DFT results

| Crystal | Symmetry | Theory | Result |
|---|---|---|---|
| Sr3MgPd | Cm | r²SCAN | formation energy from the elements -0.3 eV per atom |
| elpasolite K2NaCrF6 | - | harmonic phonons (r²SCAN+U, with PBEsol+U's Born charges) | softest zone-centre optic mode frequency (r²SCAN+U, negative when imaginary) -12 1/cm; highest zone-centre mode frequency from r²SCAN+U, neglecting LO–TO splitting 564 1/cm; r2SCAN+U frequency of the lowest cell-doubling zone-boundary phonon (imaginary modes listed as negative) 16 1/cm; highest r2SCAN+U phonon frequency 612 1/cm |
| Y3Rh2Cu | P4/mmm | r²SCAN | mass per unit volume 7.31 g cm⁻³; formation energy with respect to competing phases 23 meV/atom; atomization energy per atom 5.18 eV per atom; electronic density of states at the Fermi level N(E_F) 0.61 per eV per atom |
| K2Sb3S6 | C2/m | r²SCAN+rVV10, from the Fermi surface | ⟨ω_p⟩ 1.78 eV |